First-principles data

Within r2SCAN+rVV10, the etch step *NiCl + *Cl → NiCl2(g) (the Ni is an adatom, and takes Cl from the terrace) on NiAl(110) with 1.1 Cl per square nanometre adsorbed on its terrace (0.92 nm² surface cell) (remark: the saddle may be that of another motion) is found to have a Ni-Cl separation at the saddle point (bond formed in the reaction) of 3.33 angstrom, a Ni-Cl distance at the transition state, a bond that the reaction breaks, shorter of two of 3.26 angstrom, a Ni-Cl interatomic distance at the saddle point, longer of two bonds the reaction breaks of 3.67 angstrom and a lower bound on the imaginary frequency of the first-order saddle point of 46 1/cm.